Computed values

HSE06 ΔSCF on r²SCAN+rVV10 geometries run on amorphous HfO2 with 6.7 OH per nm², N atom (in C8H25N4Zr; bonded to H, 2 C and Zr; donating an H bond to O) of reacted Zr(NMe2)4 (turned into C8H25N4Zr (with H from the slab, on Hf and O)), coverage 0.84 per nm² (remark: not checked against measurements; one small patch, and a learned potential made the glass; other products may be lower) finished: N 1s BE shift vs. N bonded to 2 C and Zr in TDMAZ vapor = 1.52 eV
PBEsol + transition-state theory with r²SCAN vibrations run on Pt2Al3 (P-3m1, no. 164), 0.2 atomic percent excess aluminum (remark: the same calculation in r2SCAN missed its lab check on diffusion in compounds; a lower path may exist) finished: Ea(Df.u., ∥ c, 300 °C) for net transport of whole formula units, non-tracer = 3.51 eV, common logarithm of the c-axis net-transport diffusivity (not the tracer value) of whole formula units in cm²/s at 100 °C = -48.7, common logarithm of the c-axis net-transport diffusivity (not the tracer value) of whole formula units in cm²/s at 300 °C = -32.1, common logarithm of the c-axis net-transport diffusivity (not the tracer value) of whole formula units in cm²/s at 400 °C = -27.5
HSE06 (partly with r²SCAN force constants) + T-matrix and Boltzmann transport run on diamond cubic Si, substitutional Mo (Mo_Si), neutral defect with 2 unpaired electrons, concentration 1 × 10²⁰ cm⁻³ (remark: the same calculation in r2SCAN missed its lab check; leaves out scattering by the defect's spin or reorientation; from a small supercell, whose images affect the defect strongly) finished: LTC at room temperature with the defect modelled solely by its mass difference ΔM = 91.5 W/(m K), lattice thermal conductivity at room temperature with defect scattering from force-constant changes only = 103 W/(m K)
DFT-PBEsol run on Ir (Fm-3m, no. 225), under uniaxial tension along [211], all other stress components relaxed (remark: not checked against measurements; in r2SCAN an instability sets in before the peak) finished: engineering tensile strain at peak stress = 12.5 %
DFT-PBEsol run on Ti-site Mo at the (011) twin boundary in the C54 phase of TiSi2, 1 solute atom per 1.13 nm², axes chosen with a < b < c (remark: not checked against measurements) finished: segregation energy at the most stable site, relative to a substitutional site in bulk TiSi2 (negative = favorable segregation) = 0.07 eV
HSE06 ΔSCF on r²SCAN geometries run on amorphous gallium-zinc oxide (1:1 Ga:Zn), O atom (neighbours Ga at 1.90 Å (which has 3 O), Ga at 1.90 Å (5 O), Ga at 1.91 Å (4 O); H at 2.21 Å; 1.67 Å from the defect) at an O vacancy holding one H (charge -1; as H on metal; the missing O was bonded to 3 Ga; nearest metals Ga at 1.8 Å, Ga at 1.9 Å, Ga at 2.3 Å, Zn at 3.1 Å and Zn at 3.2 Å) (remark: not checked against measurements; a learned potential made the glass; metals trap two of the electrons, and in HSE06 such forms are almost never as stable as charge +1; without the cell's charged background, about 0.2 eV higher per unit of positive charge) finished: O 1s core-level binding energy shift relative to the O average in the defect-free film = -0.14 eV
PBEsol + transition-state theory with r²SCAN vibrations run on Ni2Al3 (P-3m1), 0.2 at.% excess Ni (remark: the same calculation in r2SCAN missed its lab check on diffusion in compounds; leaves out a mechanism that could be faster; a lower path may exist) finished: activation energy for net-transport (non-tracer) diffusion of Al along the c axis at 300 °C = 3.54 eV, log₁₀ of the c-axis Al diffusivity for net mass transport (not the tracer diffusivity) in cm²/s at 100 °C = -49.7, log₁₀ of the c-axis Al diffusivity for net mass transport (not the tracer diffusivity) in cm²/s at 300 °C = -33.0, log₁₀ of the c-axis Al diffusivity for net mass transport (not the tracer diffusivity) in cm²/s at 400 °C = -28.4
ωB97M-V//PBE0-D3(BJ) run on gas-phase reaction InEt3 → InEt2 + Et (remark: not checked against measurements) finished: bond dissociation energy at 298 K (as an enthalpy) = 242.4 kJ mol⁻¹, Gibbs free energy change of the reaction at 298 K and 1 bar = 186 kJ mol⁻¹, Gibbs free energy change of the reaction at 500 K and 1 bar = 146 kJ mol⁻¹, Gibbs free energy change of the reaction at 700 K and 1 bar = 105 kJ mol⁻¹
rev-vdW-DF2 run on SiH2Cl2 adsorbed on Ni/Si-terminated NiSi(111) precovered with 0.6 iPr-dad per nm², 1.54 nm² cell, iPr-dad: 1,4-diisopropyl-1,4-diazabutadiene (remark: this method missed its lab check on clean surfaces; the clean surface's cell may differ in width) finished: shift in adsorption energy vs. the clean surface (positive if weaker) = -0.07 eV
scalar-relativistic MP2 run on an isolated pair of neutral Ti and Y atoms, lowest electronic state found, head-on collision, by centre-of-mass energy (remark: not checked against measurements; less sure, as one determinant describes the pair poorly) finished: distance of closest approach at 1 eV = 2.017 Å
harmonic transition-state theory on RPBE//rev-vdW-DF2 run on AlH(CH3)2Cl* → AlH(CH3)2* + Cl* on the Al-terminated θ-CuAl2(001) surface (remark: an adsorbate has partly split) finished: log10(k1/s⁻¹), forward step, T = 200 °C = 10.5, log10(k1/s⁻¹), forward step, T = 300 °C = 10.8, log10(k1/s⁻¹), forward step, T = 400 °C = 11.1
DFT-HSE06 run on monoclinic ZrO2 (P21/c), Os on Zr's site, net spin 1 μB at charge -3 and 0 μB at charge -4, in a metastable form at charge -4 (remark: one charge is never the lowest (negative U); it has rearranged away from the named sites; such values missed their lab check) finished: E(q = -3, Req of q = -4) − E(q = -3, Req of q = -3) = 0.80 eV, dimensionless Huang–Rhys coupling constant S for the defect relaxing in charge state -3 from its charge -4 geometry = 17, effective phonon energy ħΩ in charge state -3, along the -3/-4 configuration coordinate = 37 meV, E(q = -4, Req of q = -3) − E(q = -4, Req of q = -4) = 0.72 eV, dimensionless Huang–Rhys coupling constant S for the defect relaxing in charge state -4 from its charge -3 geometry = 16, effective phonon energy ħΩ in charge state -4, along the -3/-4 configuration coordinate = 36 meV